Q: What does r2SCAN meta-GGA give for an O atom (bonded to 2 In and 1 Ga; 2.69 Å from the defect) at an O vacancy holding two H (charge 0; as two H on metals; the missing O was bonded to 2 In and 1 Ga; nearest metals Ga at 1.8 Å, In at 2.3 Å, In at 2.4 Å, Ga at 3.2 Å and Ga at 3.4 Å) in amorphous InGaZnO4 of low density (5.24 g/cm³) (remark: such values missed their lab check; a learned potential made the glass)?
A: The nuclear quadrupole coupling constant C_Q of ¹⁷O is 3.92 MHz and the ηQ is 0.85.

Q: What does r2SCAN meta-GGA give for an O atom (bonded to 3 Ga; 3.09 Å from the defect) (the higher in coupling of 2 such) at an O vacancy (charge +2; the missing O was bonded to 3 Ga; nearest metals Ga at 2.6 Å, Ga at 2.8 Å, Ga at 2.8 Å, Ga at 3.0 Å and Ga at 3.2 Å) in non-crystalline Ga2O3 (remark: such values missed their lab check; a learned potential made the glass)?
A: The nuclear quadrupole coupling constant C_Q of ¹⁷O is 7.19 MHz and the ηQ is 0.51.

Q: What does LAK on r2SCAN geometries give for an O atom (bonded to 2 Ga and 1 Zn; 2.65 Å from the defect) at an O vacancy (charge 0; the missing O was bonded to 1 In and 1 Ga; nearest metals Ga at 1.6 Å, In at 1.7 Å, Ga at 2.8 Å, Zn at 3.0 Å and Ga at 3.7 Å) in amorphous mixed oxide of indium, gallium and zinc in the atomic proportions 1:4:1 (remark: such values missed their lab check; a learned potential made the glass)?
A: The nuclear quadrupole coupling constant C_Q of ¹⁷O is 4.61 MHz.